First-principles data

Within r2SCAN+SOC, a Bi<sub>Se</sub> center (site 2 of 8) in V<sub>9</sub>Se<sub>8</sub> [P1] (sublattice concentration 1/16) is found to have a density of states within about 0.4 eV of the Fermi energy of 0.631 states/eV per atom.
a BaRhIrSn<sub>2</sub>(100) slab [I-4m2] (6.7 Å thick film) was studied in LDA (remark: doubtful), where its density of states within about 0.2 eV of the Fermi energy equals 0.535 states/eV per atom.
Ru substituting for Cu in stannite Cu2ZnGeS4 [I-42m] (1 in 8) was studied in r²SCAN, where its ΔE<sub>sub</sub> equals 2.09 eV.
an ordered In<sub>0.5</sub>Al<sub>0.5</sub>Bi(110) slab [I-42d] (4.6 Å thick film) was studied in r²SCAN, where its computed band gap equals 1.10 eV.
Within r2SCAN+rVV10, a SrMg<sub>2</sub>CrN<sub>4</sub>(010) slab [Pmn2<sub>1</sub>] (11.2 Å thick film) is found to have a conduction band minimum below the vacuum level of 2.71 eV.
A Sb<sub>Si</sub> center in wadsleyite (Mg<sub>2</sub>SiO<sub>4</sub>) (sublattice concentration 1/4) was studied in r2SCAN+D3(BJ)-ATM, where its total magnetic moment per cell equals 1 Bohr magnetons and its maximum site-projected spin moment equals 0.213 Bohr magnetons.
KSn<sub>2</sub>I<sub>5</sub> [Fmmm] was studied in r²SCAN, where its computed widest band gap in the vicinity of the Fermi level equals 1.699 eV and its computed HOMO-LUMO energy gap ΔE<sub>HL</sub> equals 1.699 eV.
Within r²SCAN, Cu substituting for Sn in Ti3Sn [Pm-3m] (1 in 8) is found to have a cell parameter a of 4.129 Å, an average distance from the impurity site to the 12 nearest atoms of 2.863 Å and a change in cell volume per atom of -1.846 %.
GaB5P6 [P1] was studied in PBEsol (remark: doubtful: it relaxed to a cell whose proportions differ from the given one's by over 8%), where its density of states within about 0.4 eV of the Fermi energy equals 0.044 states/eV per atom.
An Ir<sub>Pd</sub> center in MgAgAs-type ErPdSb (sublattice concentration 1/8) was studied in PBEsol (remark: doubtful), where its density of states within about 0.4 eV of the Fermi energy equals 1.905 states/eV per atom.
Within MS-PBEl, a (010) film of MoPt2Si2Ge (about 9 Å thick (on the ordered crystal's own axes)) is found to have a work function φ of 4.05 eV.
Within TM, a Gd<sub>Sr</sub> center in cubic SrTiO<sub>3</sub> (sublattice concentration 1/8) (remark: doubtful) is found to have a total magnetic moment per cell of 6.815 Bohr magnetons and a maximum site-projected spin moment of 6.702 Bohr magnetons.